SnGeSe₂ (space group Pmn2₁, orthorhombic) / r2SCAN+rVV10 / average partial charge on tin by Bader partitioning 0.90 e / average partial charge on germanium by Bader partitioning 0.66 e / average partial charge on selenium by Bader partitioning -0.78 e
TiTaAu (space group P4/nmm, tetragonal) / r2SCAN meta-GGA / E_form -0.3 eV/atom